Calculated properties

[r²SCAN+rVV10] calcium zirconium oxide (Ca2ZrO4) [Pbam]: bulk modulus = 137 GPa
[a photovoltaic cell's simulation (drift-diffusion, with HSE06's gap and AMSET on r²SCAN's bands)] Zn2SnSiP4 [I-4]: cell efficiency in sunlight = 9.6 %, fill factor in sunlight = 81 %, short-circuit current per watt in sunlight = 98 mA/W, open-circuit voltage in sunlight = 1.22 V